Within r²SCAN+rVV10, the band of the bend of OH bonded to two Al (mixed with the rock of CH3 bonded to Al; the 2nd highest in wavenumber of 3 such; 2 modes per cell) at the reacting site after the step O-SiMe3* + Al2Me6 → O-Al2Me5* + SiMe4 (earlier: SiMe3(NMe2) binds at O-H and loses NMe2 as HNMe2) on hydroxylated (0001) surface of α-Al2O3 at a bridging OH coverage of 15.3 nm⁻² (1.4 nm² per periodic cell) (remark: such values missed their lab check in r2SCAN+rVV10; the product may have lower forms; less sure, as it couples to atoms that were held) is found to have a harmonic frequency ω of the band's lowest-frequency mode of 876 1/cm, a maximum harmonic wavenumber among the band's modes of 887 1/cm, a harmonic vibrational frequency for an electric field normal to the surface of 886 1/cm and a harmonic wavenumber for an electric field parallel to the surface of 878 1/cm.